Calculated properties

With r2SCAN, we obtain for Hf₄ZrC₄ (001) [I4/m, tetragonal] a workfunction of 3.52 eV. With r2SCAN, we obtain for β-FeB (210) a workfunction of 5.03 eV. In the lab, FeB (Pnma) shows a work function of 3.6 eV. With r2SCAN, we obtain for the (11-26) surface of ScFeCo2 [R-3m] a workfunction of 3.96 eV. Calculations on Ba₂Ru₃O₁₀ (110) [C2/m, monoclinic] with r2SCAN yield a workfunction of 5.78 eV. With r2SCAN, we obtain for ScHf₂N₃ (10-13) [P-3m1, trigonal] a workfunction of 2.68 eV. Calculations on Tb₂Rh₆Si (331) [Fm-3m, cubic] with r2SCAN yield a workfunction of 4.05 eV. Calculations on the (11-22) surface of SrGe2 [P-3m1] with r2SCAN yield a workfunction of 3.12 eV. Calculations on Hf₃MoZn₂ (11-20) [P-3m1, trigonal] with r2SCAN yield a workfunction of 4.31 eV. Calculations on Mn₂Ni₅Ge (010) [Pbam, orthorhombic] with r2SCAN yield a workfunction of 4.63 eV. Calculations on Ti₃CO₂ (010) [Fddd, orthorhombic] with r2SCAN yield a workfunction of 2.50 eV. Calculations on the (101) surface of ScRhSi2 [Pnma] with r2SCAN yield a workfunction of 4.46 eV. With r2SCAN, we obtain for ScHf₃ (10-10) [P6₃/mmc, hexagonal] a workfunction of 3.55 eV. With r2SCAN, we obtain for μ-Nb₆Fe₇ (10-14) [R-3m, rhombohedral] a workfunction of 3.93 eV. With r2SCAN, we obtain for the (021) surface of TiWRe [Cmcm] a workfunction of 3.59 eV. With r2SCAN, we obtain for Pd₄Ag₃ (10-14) [R-3m, rhombohedral] a workfunction of 4.79 eV. Calculations on Y₁₁Ge₁₀ (103) [I4/mmm, tetragonal] with r2SCAN yield a workfunction of 2.91 eV. Calculations on the (010) surface of HfCrB4 [Cmmm] with r2SCAN yield a workfunction of 4.58 eV. With r²SCAN+D4, we obtain for Sb₈Te₃ (01-18) [R-3m, rhombohedral] a workfunction of 4.24 eV. With r2SCAN, we obtain for NdMg₄Ga₂ (211) [P4₂/mnm, tetragonal] a workfunction of 3.67 eV. Calculations on Nb₂OsB₂ (101) [P4/mnc, tetragonal] with r2SCAN yield a workfunction of 4.46 eV. Calculations on Er₃Pt (031) [Pnma, orthorhombic] with r2SCAN yield a workfunction of 3.39 eV. Calculations on the (100) surface of TiV2Cr [Immm] with r2SCAN yield a workfunction of 3.71 eV. With r2SCAN, we obtain for Sc₅Se₄S (310) [I4/m, tetragonal] a workfunction of 3.06 eV. With r2SCAN, we obtain for FePd₈ (211) [I4/mmm, tetragonal] a workfunction of 4.70 eV.